compound & system & functional & remark & result \\
\hline
amorphous HfO2 with 6.7 OH per nm² & reaction [C2H3O2]* + Hf(MeCp)2Me2 → Me* + [C2H3O2]Hf(MeCp)2Me* (Hf(MeCp)2Me2 = dimethylbis(methylcyclopentadienyl)hafnium) at a full inhibitor layer of acetic acid (bound by AcOH + OH* → C2H3O2* + H2O; 6.7 per nm²), 1.19 nm² cell, gas at 10 Pa & transition-state theory on optB88-vdW//r²SCAN+rVV10 & not checked against measurements; from a constrained structure, not a true saddle; one patch of a glass that a learned potential made; other bonds change too; the product can fall back, so it assumes a further step that takes 1 s; with estimated vibrations & log10(net TOF / s⁻¹) at 150 °C, without competing reactions -24.4; log10(net TOF / s⁻¹) at 250 °C, without competing reactions -22.8; log10(net TOF / s⁻¹) at 350 °C, without competing reactions -21.8 \\
H-terminated Si(100)-(2×1), one H per surface dimer atom & reaction Mo(NMe2)4 → Mo(NMe2)3* + NMe2* (opening one of the surface's Si-Si bonds; Mo(NMe2)4 = tetrakis(dimethylamido)molybdenum), at a gas pressure of 10 Pa, in a 1.18 nm² simulation cell & transition-state theory on rev-vdW-DF2//r²SCAN+rVV10 & this method missed its lab check on sticking probabilities; a higher saddle may lie on the way; a structure isn't fully relaxed; an electron probably moves on adsorption; an unconfirmed saddle; crowded by its periodic images; the product can fall back, so it assumes a further step that takes 1 s; with estimated vibrations & log10(net TOF / s⁻¹) at 150 °C, without competing reactions -9.9; log10(net TOF / s⁻¹) at 250 °C, without competing reactions -10.7; log10(net TOF / s⁻¹) at 350 °C, without competing reactions -11.2; log10(net TOF / s⁻¹) at 450 °C, without competing reactions -11.6 \\
W(110) (clean surface) & reaction Hf(NMe2)4 → C8H23HfN4* + H* (by C-H scission; Hf(NMe2)4 = tetrakis(dimethylamido)hafnium) at a full inhibitor layer of 1,2-ethanedithiol (bound by ethanedithiol → C2H4* + 2 S* + H2; 2.0 per nm²), at a gas pressure of 10 Pa, in a 1.48 nm² simulation cell & transition-state theory on r²SCAN+rVV10 & not checked against measurements; assumes that the H is carried off; the inhibitors move aside, over an unknown barrier; with estimated vibrations & log10(net TOF / s⁻¹) at 150 °C, without competing reactions 2.9; log10(net TOF / s⁻¹) at 250 °C, without competing reactions 1.1; log10(net TOF / s⁻¹) at 350 °C, without competing reactions -0.1 \\
amorphous Al2O3 with 7.2 OH per nm² & reaction O-[C3H9Si]* + Mo(NMe2)4 → O-Mo(NMe2)3* + [C3H9Si]NMe2 (Mo(NMe2)4 = tetrakis(dimethylamido)molybdenum) at a full inhibitor layer of (dimethylamino)trimethylsilane (bound by SiMe3(NMe2) + H* → SiC3H9* + C2H7N; 2.7 per nm²), less one molecule per cell,, 1.11 nm² cell, gas at 10 Pa & transition-state theory on rev-vdW-DF2//r²SCAN+rVV10 & not checked against measurements; an unconfirmed saddle; one patch of a glass that a learned potential made; the separated products may be too high; the slab has a lower form; with estimated vibrations & log10(net TOF / s⁻¹) at 150 °C, without competing reactions -20.9; log10(net TOF / s⁻¹) at 250 °C, without competing reactions -17.8; log10(net TOF / s⁻¹) at 350 °C, without competing reactions -15.6 \\
amorphous MoO$_{3}$ slab with a surface OH density of 4.1 per nm², modeling the native oxide on molybdenum & reaction Ru(chd)(CO)3 → Ru(chd)(CO)2* + CO (Ru(chd)(CO)3 = tricarbonyl(1,3-cyclohexadiene)ruthenium), at a gas pressure of 10 Pa, in a 1.46 nm² simulation cell & transition-state theory on optB88-vdW//r²SCAN+rVV10 & r2SCAN+rVV10 missed its lab check on sticking probabilities; an electron probably moves on adsorption; from a constrained structure, not a true saddle; one patch of a glass that a learned potential made; with estimated vibrations & log10(net TOF / s⁻¹) at 150 °C, without competing reactions 1.1; log10(net TOF / s⁻¹) at 250 °C, without competing reactions 0.6; log10(net TOF / s⁻¹) at 350 °C, without competing reactions 0.3; log10(net TOF / s⁻¹) at 450 °C, without competing reactions 0.0 \\
amorphous Si$_{3}$N$_{4}$ with 4.3×10¹⁴ cm⁻² NH$_{2}$ and 4.3×10¹⁴ cm⁻² NH & reaction [C5HF6O2]* + HfCl4 → Cl* + [C5HF6O2]HfCl3 at a full inhibitor layer of hexafluoroacetylacetone (enol) (bound by Hhfac + NH2* → C5HO2F6* + NH3; 1.7 per nm²), less one molecule per cell,, at a gas pressure of 10 Pa, in a 1.16 nm² simulation cell & transition-state theory on HSE06-D3(BJ)//r²SCAN+rVV10 & not checked against measurements; from a constrained structure, not a true saddle; its edge-sharing tetrahedra may be unusually reactive; one patch of a glass that a learned potential made; other bonds change too; the slab has a lower form; with estimated vibrations & log10(net TOF / s⁻¹) at 150 °C, without competing reactions -12.7; log10(net TOF / s⁻¹) at 250 °C, without competing reactions -7.8; log10(net TOF / s⁻¹) at 350 °C, without competing reactions -4.4 \\
Co(0001) (clean surface) & reaction Hacac → acac* + H* (by O-H scission; Hacac = acetylacetone (enol)), at a gas pressure of 10 Pa, in a 0.84 nm² simulation cell & transition-state theory on r²SCAN+rVV10 & this method missed its lab check on sticking probabilities; assumes that the H is carried off; with estimated vibrations & log10(net TOF / s⁻¹) at 150 °C, without competing reactions 4.4; log10(net TOF / s⁻¹) at 250 °C, without competing reactions 4.3; log10(net TOF / s⁻¹) at 350 °C, without competing reactions 4.1; log10(net TOF / s⁻¹) at 450 °C, without competing reactions 3.6 \\
a-SiO$_{2}$ with a surface OH coverage of 4.1 per nm² & reaction O-[C3H9Si]* + Zr(NMe2)4 → O-Zr(NMe2)3* + [C3H9Si]NMe2 (Zr(NMe2)4 = tetrakis(dimethylamido)zirconium) at a full inhibitor layer of (dimethylamino)trimethylsilane (bound by SiMe3(NMe2) + H* → SiC3H9* + C2H7N; 2.8 per nm²), at a gas pressure of 10 Pa, in a 1.45 nm² simulation cell & transition-state theory on HSE06-D3(BJ)//r²SCAN+rVV10 & not checked against measurements; one patch of a glass that a learned potential made; the slab has a lower form; with estimated vibrations & log10(net TOF / s⁻¹) at 150 °C, without competing reactions -27.1; log10(net TOF / s⁻¹) at 250 °C, without competing reactions -23.1; log10(net TOF / s⁻¹) at 350 °C, without competing reactions -20.4 \\
bare Mo(110) & reaction [C2H5O]* + Mo(PhEt)2 → [C2H5O]Mo(PhEt)* + PhEt (Mo(PhEt)2 = bis(ethylbenzene)molybdenum) at a full inhibitor layer of ethanol (bound by EtOH → C2H5O* + ½ H2; 5.9 per nm²), less one molecule per cell,, 1.54 nm² cell, gas at 10 Pa & transition-state theory on rev-vdW-DF2//r²SCAN+rVV10 & not checked against measurements; a structure isn't fully relaxed; from a constrained structure, not a true saddle; the reference layer relaxed to a lower form; the separated products may be too high; with estimated vibrations & log10(net TOF / s⁻¹) at 150 °C, without competing reactions -25.4; log10(net TOF / s⁻¹) at 250 °C, without competing reactions -20.9; log10(net TOF / s⁻¹) at 350 °C, without competing reactions -17.9 \\
Cu2O(100) with 5.6 bridging OH per nm² (a model of copper's native oxide) & reaction O-H* + WCl5 → O-WCl4* + HCl, 1.43 nm² cell, gas at 10 Pa & transition-state theory on rev-vdW-DF2//r²SCAN+rVV10 & this method missed its lab check on sticking probabilities; a lower, reacted state exists; an electron probably moves on adsorption; includes a rearrangement of the surface; with estimated vibrations & log10(net TOF / s⁻¹) at 150 °C, without competing reactions 4.1; log10(net TOF / s⁻¹) at 250 °C, without competing reactions 4.1; log10(net TOF / s⁻¹) at 350 °C, without competing reactions 4.0; log10(net TOF / s⁻¹) at 450 °C, without competing reactions 4.0 \\
pristine TiN(100) & reaction [C4H9S]* + WCl5 → Cl* + [C4H9S]WCl4 at a full inhibitor layer of butanethiol (bound by BuSH → C4H9S* + ½ H2; 5.6 per nm²), at a gas pressure of 10 Pa, in a 1.78 nm² simulation cell & transition-state theory on r²SCAN+rVV10 & not checked against measurements; from a constrained structure, not a true saddle; in the adsorbed product the ligand only bridges to the surface; other bonds change too; the reference layer relaxed to a lower form; the top may be a constrained point on the way into the layer; with estimated vibrations & log10(net TOF / s⁻¹) at 250 °C, without competing reactions -21.2; log10(net TOF / s⁻¹) at 400 °C, without competing reactions -16.7; log10(net TOF / s⁻¹) at 550 °C, without competing reactions -13.8 \\
Ru(0001) (clean surface) & reaction NMe3 → C3H8N* + H* (by C-H scission; NMe3 = trimethylamine), at a gas pressure of 10 Pa, in a 1.01 nm² simulation cell & transition-state theory on r²SCAN+rVV10 & this method missed its lab check on sticking probabilities; assumes that the H is carried off & log10(net TOF / s⁻¹) at 150 °C, without competing reactions 4.5; log10(net TOF / s⁻¹) at 250 °C, without competing reactions 4.5; log10(net TOF / s⁻¹) at 350 °C, without competing reactions 4.4; log10(net TOF / s⁻¹) at 450 °C, without competing reactions 4.4 \\
a-Ta$_{2}$O$_{5}$ with a surface OH coverage of 4.7 per nm² & reaction O-[C5H13O2Si]* + HfCl4 → O-HfCl3* + [C5H13O2Si]Cl at a full inhibitor layer of trimethoxy(propyl)silane (bound by Si(nPr)(OMe)3 + H* → SiC5H13O2* + CH4O; 1.6 per nm²), at a gas pressure of 10 Pa, in a 1.27 nm² simulation cell & transition-state theory on HSE06-D3(BJ)//r²SCAN+rVV10 & not checked against measurements; one patch of a glass that a learned potential made; the slab has a lower form; with estimated vibrations & log10(net TOF / s⁻¹) at 150 °C, without competing reactions -10.8; log10(net TOF / s⁻¹) at 250 °C, without competing reactions -6.2; log10(net TOF / s⁻¹) at 350 °C, without competing reactions -3.3 \\
a-TiO$_{2}$ with a surface OH coverage of 4.1 per nm² & reaction O-H* + Hf(NMe2)4 → O-Hf(NMe2)3* + HNMe2 (Hf(NMe2)4 = tetrakis(dimethylamido)hafnium), at a gas pressure of 10 Pa, in a 1.46 nm² simulation cell & transition-state theory on optB88-vdW//r²SCAN+rVV10 & r2SCAN+rVV10 missed its lab check on sticking probabilities; one patch of a glass that a learned potential made & log10(net TOF / s⁻¹) at 150 °C, without competing reactions 4.1; log10(net TOF / s⁻¹) at 250 °C, without competing reactions 4.1; log10(net TOF / s⁻¹) at 350 °C, without competing reactions 4.0; log10(net TOF / s⁻¹) at 450 °C, without competing reactions 4.0 \\
hydroxylated monoclinic ZrO2(-111), with 4.5 bridging OH per nm² & reaction [C2H5O]* + HfCl4 → Cl* + [C2H5O]HfCl3* at a full inhibitor layer of ethanol (bound by EtOH + OH* → C2H5O* + H2O; 4.5 per nm²), 1.33 nm² cell, gas at 10 Pa & transition-state theory on HSE06-D3(BJ)//r²SCAN+rVV10 & not checked against measurements; from a constrained structure, not a true saddle; in the adsorbed product the ligand only bridges to the surface; other bonds change too; the separated products may be too high; with estimated vibrations & log10(net TOF / s⁻¹) at 150 °C, without competing reactions 4.2; log10(net TOF / s⁻¹) at 250 °C, without competing reactions 4.1; log10(net TOF / s⁻¹) at 350 °C, without competing reactions 4.0 \\
clean Si$_{0.5}$Ge$_{0.5}$(100)-p(2×2) with buckled dimers & reaction AsH3 → AsH2* + H*, at a gas pressure of 10 Pa, in a 1.22 nm² simulation cell & transition-state theory on r²SCAN+rVV10 & this method missed its lab check on sticking probabilities; a by-product's leaving isn't counted; a lower path may exist; one random arrangement of the alloy; the product can fall back, so it assumes a further step that takes 1 s & log10(net TOF / s⁻¹) at 150 °C, without competing reactions 4.5; log10(net TOF / s⁻¹) at 250 °C, without competing reactions 4.4; log10(net TOF / s⁻¹) at 350 °C, without competing reactions 2.6; log10(net TOF / s⁻¹) at 450 °C, without competing reactions 0.7 \\